Calculated properties

When orthorhombic Pca2_1 HfO2 with Al and Ti on 6.25% and 3.12% of the cation sites and compensating V_O on 1.56% of the O sites (σ = 0, single SQS configuration, Hf29Al2TiO63) is calculated with r²SCAN+rVV10, the mean Bader charge on Al atoms is 2.59 e, the mean Bader charge on Hf atoms is 2.73 e, the mean Bader charge on Ti atoms is 2.35 e and the mean Bader charge on O atoms is -1.38 e.

When the gas-phase dissociative electron attachment e⁻ + MoO2Cl2(OMe2) → MoO2Cl2⁻ + Me2O is calculated with B2GP-PLYP-D3(BJ)//ωB97X-D3(BJ) (remark: not checked against measurements), the thermochemical threshold at 0 K is -1.84 eV.

We ran PBEsol on HSE06 geometries on the Zn_Ga-Zn_Ga complex in monoclinic IGZO (InGaZnO4) [P2/m] (Ga and Zn ordered in rows, charge 0, spin 1, about C2h symmetry, nucleus: Ga with 5 O at 1.86 to 2.20 Å, 3.8 Å from the atom with the most spin, mean of 4 alike) (remark: a mean over unlike nuclei or directions; not a gapped ground state in this method; the isotropic part lacks core polarization) and found that its gallium-69 contact hyperfine constant is -4.05 MHz and its Ga-69 dipolar hyperfine constant A_dip (A∥ = A_iso + 2A_dip) is 0.14 MHz.

When an O atom (bonded to 2 In and 2 Zn; 3.90 Å from the defect) at interstitial H (charge -1; as H on metal; nearest metals In at 1.8 Å, In at 2.5 Å, In at 2.9 Å, In at 3.2 Å and Zn at 3.3 Å) in In-Ga-Zn oxide (amorphous, 2:1:3 metal atomic ratio) is calculated with HSE06 on r²SCAN geometries (remark: such values missed their lab check; a learned potential made the glass; usually not the lowest form at this charge; the sign means little, as η is near 1), the ¹⁷O quadrupole coupling C_Q (eQV_zz/h) is 2.79 MHz.